Calculated properties

r2SCAN gives YAlO3 (Pnma) a surface oxygen vacancy formation energy of 6.51 eV.